dititanium carbide, (100) surface slab, about 10 Å thick, with tantalum in place of the outermost titanium; rev-vdW-DF2; work function: 3.75 eV